Cu6 Se8 Ti1 W1 in F$\bar{4}$3m by BEEF-vdW (remark: doubtful: it includes the strain energy of another functional's geometry) -> formation energy -0.39 eV/atom
La2Ni4InSi3 in P-4m2 by MACE-MPA-0 (machine-learned potential) -> polycrystalline shear modulus in the Voigt-Reuss-Hill approximation 40.32 GPa, polycrystalline Young's modulus (Hill) 106.4 GPa, stiffness matrix element C11 155.7 GPa, stiffness matrix element C12 49.25 GPa, stiffness matrix element C13 83.53 GPa, stiffness matrix element C33 145.4 GPa
Al3 In2 N7 Sc2 in Cm by PET-OMat-S (machine-learned potential) -> volume per atom 10.8 Å³/atom
Au1 V2 in C2/m by r2SCAN+rVV10 -> DOS near E$_{F}$ (about ±0.2 eV) 0.936 states/eV per atom
Bi1 S3 Sb2 Sc1 Te3 in Pm by mTASK -> optical transition energy (median) 3.335 eV
ordered Zr$_{0.5}$Hf$_{0.5}$Si$_{0.5}$Ge$_{0.5}$ in Pmmm by r2SCAN -> DOS near E$_{F}$ (about ±0.2 eV) 0.362 states/eV per atom, average band velocity magnitude at E$_{F}$ 5.026 10⁵ m/s
AlB4Sb5 in Imm2 by MACE-MPA-0 (machine-learned potential) -> polycrystalline shear modulus in the Voigt-Reuss-Hill approximation 42.66 GPa, polycrystalline Young's modulus (Hill) 112.5 GPa, ν$_{H}$ 0.318, Vickers hardness predicted by an empirical model 6.442 GPa, longitudinal acoustic velocity (polycrystalline average) 5.370 km s⁻¹, v$_{t}$ (polycrystal) 2.773 km s⁻¹
V2Ir3Hg in P4/mmm by vdW-DF3-opt1 -> calculated band-gap energy 0.00 eV
Mg2 Pb5 Se2 Te5 in R3m by MACE-MPA-0 (machine-learned potential) -> formation energy -0.58 eV/atom
Mo2 Se8 Sn1 Zr1 in P2/m, at 1 GPa by r2SCAN+rVV10 -> DOS near E$_{F}$ (about ±0.4 eV) 0.391 states/eV per atom
PbGe3 in I-42d by PET-OMat-S (machine-learned potential) -> polycrystalline shear modulus in the Voigt-Reuss-Hill approximation 26.34 GPa, polycrystalline Young's modulus (Hill) 66.50 GPa, stiffness matrix element C11 70.75 GPa, stiffness matrix element C12 34.14 GPa, stiffness matrix element C13 34.99 GPa, stiffness matrix element C33 69.87 GPa
Cr1 H6 Na3 in C2/m by B3LYP -> calculated band-gap energy 4.72 eV
La2 O6 Ru1 Sr1 in R$\bar{3}$ by HSE06 (remark: doubtful: it includes the strain energy of another functional's geometry) -> formation energy -2.70 eV/atom
C$_{6}$H$_{7}$NO$_{3}$ in P2$_{1}$/m by LDA -> m$_{e}$* 2.80 m₀
Ge1 Pd5 in Cmme by MACE-MPA-0 (machine-learned potential) -> volume per atom 15.2 Å³/atom
Mo4 Pd4 Ti3 V1 in P$\bar{1}$ by HSE06 (remark: doubtful: it includes the strain energy of another functional's geometry) -> formation energy -0.42 eV/atom
Fe1 Ni6 W1 in P4/mmm, at 5 GPa by LDA -> DOS near E$_{F}$ (about ±0.2 eV) 1.240 states/eV per atom, spin polarisation of the electronic states near the Fermi level -45.25 %, highest spin moment of any atom 2.776 Bohr magnetons
Ba4 Pt1 in Pm$\bar{3}$m, -0.75% biaxial strain in the (001) plane by PET-MAD-S 1.6 (machine-learned potential) -> elastic strain energy 0.730 meV/atom, half-trace of the in-plane stress tensor (compression negative) -0.302 GPa
Al2PAs in R-3m by r2SCAN -> directional harmonic mean hole mass ⟨1/m$_{h}$*⟩⁻¹ 0.199 m₀, polycrystalline shear modulus in the Voigt-Reuss-Hill approximation 44.42 GPa, polycrystalline Young's modulus (Hill) 111.2 GPa, stiffness matrix element C11 139.9 GPa, stiffness matrix element C12 45.46 GPa
Cl4 Cu1 Ga1 in P$\bar{1}$ by HSE06+D3(BJ) -> calculated minimum direct band gap 3.578 eV
As1 Br1 C1 in R3m by r2SCANh -> calculated band-gap energy 3.90 eV
ordered Zr$_{1.5}$Ti$_{0.5}$CSn in P3m1 by SOGGA11 -> volume per atom 17.8 Å³/atom
ordered In$_{0.5}$Al$_{0.5}$P$_{0.25}$As$_{0.75}$ in Cmm2, -3% biaxial strain in the (001) plane by r2SCAN -> elastic strain energy 15.25 meV/atom, half-trace of the in-plane stress tensor (compression negative) -3.382 GPa
Sr2CaCoS6 in P21/c, on the lattice of Sr2CaIrS6 by HSE06 -> highest spin moment of any atom 1.712 Bohr magnetons